| Formula | Space group | Theory | Remark | Result |
|---|---|---|---|---|
| Ca₂TiSn₂O₈ | C2/m, #12 | r²SCAN | - | Ca phonon band center 219 cm^-1; Ti phonon band center 283 cm^-1; Sn phonon band center 204 cm^-1; O phonon band center 432 cm^-1 |
| GeAsSe | C2/m | r²SCAN+rVV10 | - | Ge phonon band center 192 cm^-1; As phonon band center 163 cm^-1; Se phonon band center 139 cm^-1 |
| SrP₃ | C2/m, #12 | r²SCAN | - | Sr phonon band center 110 cm^-1; P phonon band center 275 cm^-1 |
| Ba₃Ta₆Si₄O₂₆ | P6̄2m, #189 | r²SCAN | - | Ba phonon band center 93 cm^-1; Ta phonon band center 182 cm^-1; Si phonon band center 609 cm^-1; O phonon band center 464 cm^-1 |
| BaY₂O₄ | Cmcm, #63 | r²SCAN | - | Ba phonon band center 111 cm^-1; Y phonon band center 189 cm^-1; O phonon band center 357 cm^-1 |
| CaFeTeO6 | P312 | r²SCAN+U | Force constants that were fitted to randomly displaced supercells do give a clearly imaginary mode, which these waves may have missed | Ca phonon band center 194 cm^-1; Fe phonon band center 302 cm^-1; Te phonon band center 240 cm^-1; O phonon band center 448 cm^-1 |
| stannite-type Cu₂HgSiTe₄ | - | r²SCAN+rVV10 | - | Cu phonon band center 128 cm^-1; Hg phonon band center 61 cm^-1; Si phonon band center 309 cm^-1; Te phonon band center 117 cm^-1 |
| pyrochlore Y2Hf2O7 | Fd-3m | r²SCAN | - | Y phonon band center 146 cm^-1; Hf phonon band center 161 cm^-1; O phonon band center 422 cm^-1 |
| Zn₂SiO₄-III | Pnma, #62 | r²SCAN | - | Zn phonon band center 188 cm^-1; Si phonon band center 588 cm^-1; O phonon band center 504 cm^-1 |
| AgCoPO₄ | P1̄, #2 | r²SCAN+U | - | Ag phonon band center 88 cm^-1; Co phonon band center 197 cm^-1; P phonon band center 627 cm^-1; O phonon band center 495 cm^-1 |
| TlPTeO₅ | P1̄, #2 | r²SCAN | - | Tl phonon band center 46 cm^-1; P phonon band center 623 cm^-1; Te phonon band center 176 cm^-1; O phonon band center 465 cm^-1 |
| EuZn₂As₂ | P3̄m1, #164 | r²SCAN | - | average phonon frequency 132 cm^-1; first-moment Debye temperature 254 K; largest phonon DOS gap 16 cm^-1; zero-point energy 24.6 meV atom⁻¹; specific heat capacity at constant volume c_V (T = 298 K) 0.277 J/g·K |
| pyrochlore In₂Ir₂O₇ | - | r²SCAN | - | In phonon band center 133 cm^-1; Ir phonon band center 199 cm^-1; O phonon band center 440 cm^-1 |
| CuNiO₂ | C2/m, #12 | r²SCAN+U | - | Cu phonon band center 214 cm^-1; Ni phonon band center 228 cm^-1; O phonon band center 425 cm^-1 |
| BaCuSi2O6 | I41/acd | r²SCAN | - | Ba phonon band center 89 cm^-1; Cu phonon band center 223 cm^-1; Si phonon band center 588 cm^-1; O phonon band center 491 cm^-1 |
| ErS₂ | P2₁/c, #14 | r²SCAN | - | Er phonon band center 101 cm^-1; S phonon band center 246 cm^-1 |
| MgB₉N | R3̄m, #166 | r²SCAN | - | Mg phonon band center 208 cm^-1; B phonon band center 742 cm^-1; N phonon band center 727 cm^-1 |
| Rb₃Ag₃P₂ | R3̄m, #166 | r²SCAN+rVV10 | - | Rb phonon band center 72 cm^-1; Ag phonon band center 95 cm^-1; P phonon band center 235 cm^-1 |
| KVOF₄ | P2₁/c, #14 | r²SCAN | - | K phonon band center 109 cm^-1; V phonon band center 393 cm^-1; O phonon band center 440 cm^-1; F phonon band center 304 cm^-1 |
| FeGaTeO₆ | P3̄1c, #163 | r²SCAN+U | - | Fe phonon band center 219 cm^-1; Ga phonon band center 239 cm^-1; Te phonon band center 261 cm^-1; O phonon band center 480 cm^-1 |
| GaAlCr2O6 | R3 | r²SCAN+U | - | Ga phonon band center 234 cm^-1; Al phonon band center 408 cm^-1; Cr phonon band center 334 cm^-1; O phonon band center 507 cm^-1 |
| olivine-type CoPO₄ | - | r²SCAN+U | - | Co phonon band center 231 cm^-1; P phonon band center 617 cm^-1; O phonon band center 514 cm^-1 |
| Pr₃WO₆(BO₃) | P6₃, #173 | r²SCAN | - | Pr phonon band center 143 cm^-1; W phonon band center 197 cm^-1; B phonon band center 906 cm^-1; O phonon band center 450 cm^-1 |
| Sb₂Se | P3̄m1, #164 | r²SCAN+rVV10 | - | average phonon frequency 103 cm^-1; first-moment Debye temperature 197 K; largest phonon DOS gap 0 cm^-1; zero-point energy 19.1 meV atom⁻¹; specific heat capacity at constant volume c_V (T = 298 K) 0.226 J/g·K |